DFT results

PBEsol run on Zn2PBr, free-standing 2D crystal, uniaxial strain ε_xx = +0.75%, x ∥ shortest lattice vector (remark: doubtful) finished: ionization energy = 4.27 eV
PBE run on GeSe, free-standing 2D crystal, ε_biax = -3% in plane finished: ionization energy = 4.05 eV
r2SCAN+rVV10 run on WS2, free-standing 2D crystal finished: ionization energy = 5.96 eV
LDA run on Sn3Ge5S4Se4, sheet (remark: doubtful) finished: ionization energy = 4.74 eV
HSE06@PBE run on GeBrI, free-standing 2D crystal, ε_biax = +1.5% in plane (remark: doubtful) finished: ionization energy = 6.84 eV
RPBE+D3+SOC run on BeSiCS, free-standing 2D crystal (remark: doubtful) finished: ionization energy = 4.78 eV
LDA run on BO2N, free-standing 2D crystal, in-plane uniaxial ε = +1%, ⊥ shortest lattice translation (remark: doubtful) finished: ionization energy = 7.76 eV
optB88-vdW run on InGaSe2, free-standing 2D crystal (remark: doubtful) finished: ionization energy = 6.08 eV
HSE06@PBE run on HSnPO3, free-standing 2D crystal, in-plane uniaxial ε = +0.75%, ⊥ shortest lattice translation finished: ionization energy = 6.88 eV
HSE06 run on HfSe3, sheet, on the lattice of HfTe3 finished: ionization energy = 5.77 eV
PBE run on PbP, free-standing 2D crystal finished: ionization energy = 5.32 eV
PBEsol run on W3Se5S, free-standing 2D crystal, ε_biax = +2% in plane (remark: doubtful) finished: ionization energy = 5.21 eV
LDA run on TaInPCl, free-standing 2D crystal, ε_biax = +3% in plane (remark: doubtful) finished: ionization energy = 4.33 eV
HSE06@PBE run on In6TeS2Se3, free-standing 2D crystal, ε_biax = +2.4% in plane (remark: doubtful) finished: ionization energy = 6.22 eV
SCAN run on MgAl2S4, free-standing 2D crystal finished: ionization energy = 5.57 eV
rev-vdW-DF2 run on Ge4SSeTe2, free-standing 2D crystal, ε_biax = +3% in plane finished: ionization energy = 4.80 eV
PBEsol run on Pb2NBr, free-standing 2D crystal finished: ionization energy = 5.74 eV
SCAN run on WTeSe, free-standing 2D crystal (remark: doubtful) finished: ionization energy = 4.75 eV
PBE run on InCr3O4Cl4, free-standing 2D crystal, ε_biax = -1.5% in plane (remark: doubtful) finished: ionization energy = 5.55 eV
PBE run on Hf2ZrS3Se3, free-standing 2D crystal finished: ionization energy = 5.73 eV
r2SCAN run on SnPtSe4, sheet, +1% biaxial strain in its plane finished: ionization energy = 5.86 eV
PBEsol run on Ge2SSe, free-standing 2D crystal finished: ionization energy = 4.38 eV
PBEsol run on Sn2BiPCl2, free-standing 2D crystal (remark: doubtful) finished: ionization energy = 4.55 eV
PBE run on W2MoS6, free-standing 2D crystal, uniaxial strain of +4.8% parallel to the shortest primitive vector, no Poisson relaxation finished: ionization energy = 5.68 eV
PBEsol run on NbOBrI, sheet, +1.5% biaxial strain in its plane finished: ionization energy = 5.20 eV
HSE06 run on CrSiTe3, free-standing 2D crystal finished: ionization energy = 5.38 eV
r2SCAN run on GeBiSbTe4, free-standing 2D crystal, uniaxial strain ε_xx = +1.5%, x ∥ shortest lattice vector (remark: doubtful) finished: ionization energy = 5.27 eV
HSE06 run on SnSe2, free-standing 2D crystal finished: ionization energy = 6.58 eV
PBE run on P2Te2Se, free-standing 2D crystal finished: ionization energy = 3.78 eV
PBE run on GeBi2S2Te2, free-standing 2D crystal finished: ionization energy = 5.06 eV
HSE06@PBE run on SnSSe, free-standing 2D crystal, in-plane uniaxial ε = +0.75%, ⊥ shortest lattice translation (remark: doubtful) finished: ionization energy = 6.88 eV
PBE run on BiTeI, free-standing 2D crystal, ε_biax = +1.5% in plane (remark: doubtful) finished: ionization energy = 5.75 eV